Computed values

We ran PBE on Ga2MoO6 in P42/mnm and found that its softest optical mode frequency at q = 0 (negative if unstable) is -27.90 cm-1. When KLaHf<sub>2</sub>O<sub>6</sub> in P4/mmm, tetragonal (at 1.5 GPa) is calculated with PBEsol, the softest optical mode frequency at q = 0 (negative if unstable) is -53.57 cm-1. We ran EAM (force field) on Fe<sub>2</sub>CoPd in P4/mmm, tetragonal and found that its softest optical mode frequency at q = 0 (negative if unstable) is 127.7 cm-1. When rock-salt ScBi (+1% uniaxial strain along [111]) is calculated with RPBE, the softest optical mode frequency at q = 0 (negative if unstable) is 171.4 cm-1. We ran PBEsol on MgZnO2 in Cm (at 3 GPa) and found that its softest optical mode frequency at q = 0 (negative if unstable) is 104.3 cm-1. We ran GFN1-xTB (tight binding) on PbRu3O8 in Cmmm and found that its softest optical mode frequency at q = 0 (negative if unstable) is 105.5 cm-1. We ran SevenNet-0 (machine-learned potential) on GaAlN<sub>2</sub> in P3m1, trigonal (-1% biaxial strain in the (11-20) plane) and found that its softest optical mode frequency at q = 0 (negative if unstable) is 178.5 cm-1. We ran SevenNet-l3i5+D3(BJ) (machine-learned potential) on TaNbN2 in Imm2 and found that its softest optical mode frequency at q = 0 (negative if unstable) is 129.3 cm-1. When Zn4Se3S in Pm-3m is calculated with PBE, the softest optical mode frequency at q = 0 (negative if unstable) is -70.93 cm-1. When Fe3CoPtNi in P4mm is calculated with EAM (force field) (remark: doubtful: it relaxed to a cell whose proportions differ from the given one's by over 8%), the softest optical mode frequency at q = 0 (negative if unstable) is 108.2 cm-1. We ran SevenNet-l3i5 (machine-learned potential) on EuLiO2 in R-3m and found that its softest optical mode frequency at q = 0 (negative if unstable) is 101.1 cm-1. When Fe<sub>7</sub>Pt<sub>4</sub>Ni<sub>3</sub> in Pm, monoclinic is calculated with EAM (force field), the softest optical mode frequency at q = 0 (negative if unstable) is 73.24 cm-1. We ran r²SCAN on Na<sub>3</sub>NbSe<sub>4</sub> in I-43m, cubic and found that its softest optical mode frequency at q = 0 (negative if unstable) is 61.45 cm-1, its mean electronic dielectric constant ε<sub>∞</sub> is 5.598, its long-wavelength index of refraction (isotropic average) is 2.366 and its linear birefringence (e-ray index minus o-ray index) is 0.000. When Hg<sub>4</sub>SSe<sub>3</sub> in Cm, monoclinic is calculated with MACE-MPA-0 (machine-learned potential), the softest optical mode frequency at q = 0 (negative if unstable) is 19.27 cm-1. When ε-FeSi in P2<sub>1</sub>3, cubic (+0.8% biaxial strain in the (001) plane) is calculated with SevenNet-l3i5 (machine-learned potential), the softest optical mode frequency at q = 0 (negative if unstable) is 138.8 cm-1. When BiCuSeO in P4/nmm, tetragonal (-3% biaxial strain in the (110) plane, other dimensions held) is calculated with vdW-DF, the softest optical mode frequency at q = 0 (negative if unstable) is 49.05 cm-1.